Simulation summary

tetragonal Ti<sub>4</sub>NbCo<sub>5</sub> [P4/mmm] by SevenNet-0 (machine-learned potential) (remark: without LO-TO splitting) → highest optical phonon frequency at Γ 207 cm-1
tetragonal NaCuIn<sub>2</sub>Se<sub>4</sub> [I-42m] by MACE-MPA-0 (machine-learned potential) (remark: without LO-TO splitting) → highest optical phonon frequency at Γ 205 cm-1
orthorhombic Al<sub>3</sub>BN<sub>3</sub>Sb [Amm2] by MACE-MPA-0 (machine-learned potential) (remark: without LO-TO splitting) → highest optical phonon frequency at Γ 1007 cm-1
monoclinic Cs<sub>2</sub>CaCu<sub>2</sub>S<sub>4</sub> [C2/m] by PET-OMAD-S (machine-learned potential) (remark: without LO-TO splitting) → highest optical phonon frequency at Γ 286 cm-1
tetragonal Sc<sub>3</sub>Pd<sub>2</sub>Hg [P4/mmm] by PBEsol (remark: without LO-TO splitting) → highest optical phonon frequency at Γ 233 cm-1
tetragonal HfTaGe [I4/mmm] by HSE06 (remark: without LO-TO splitting) → highest optical phonon frequency at Γ 240 cm-1
tetragonal Lu<sub>2</sub>Pt<sub>2</sub>In [P4/mbm] by PBEsol (remark: without LO-TO splitting) → highest optical phonon frequency at Γ 147 cm-1
orthorhombic Pt<sub>6</sub>Cu<sub>2</sub>Zn [Fmmm] by PBEsol (remark: without LO-TO splitting) → highest optical phonon frequency at Γ 231 cm-1
TaNbW6 [P4/mmm] by PET-MAD-S 1.6 (machine-learned potential) (remark: without LO-TO splitting) → highest optical phonon frequency at Γ 224 cm-1
tetragonal NbZrInAl [P4mm] by PBEsol (remark: without LO-TO splitting) → highest optical phonon frequency at Γ 329 cm-1
orthorhombic Co<sub>6</sub>PdNi<sub>5</sub> [Immm] by MACE-MPA-0 (machine-learned potential) (remark: without LO-TO splitting) → highest optical phonon frequency at Γ 247 cm-1
monoclinic C<sub>6</sub>F<sub>4</sub>BrNO [P2<sub>1</sub>] by rVV10 (remark: without LO-TO splitting) → highest optical phonon frequency at Γ 1575 cm-1
Ti5Cu3Al2 [P3m1] by EAM (force field) (remark: without LO-TO splitting) → highest optical phonon frequency at Γ 284 cm-1
tetragonal Fe<sub>5</sub>Pt<sub>4</sub>Co [P4/mmm] by EAM (force field) (remark: without LO-TO splitting) → highest optical phonon frequency at Γ 294 cm-1
tetragonal KBiSe<sub>2</sub> [P4/mbm] by SevenNet-0 (machine-learned potential) (remark: without LO-TO splitting) → highest optical phonon frequency at Γ 149 cm-1
cubic RbVN<sub>2</sub> [Fd-3m] by SG4 (remark: without LO-TO splitting) → highest optical phonon frequency at Γ 1067 cm-1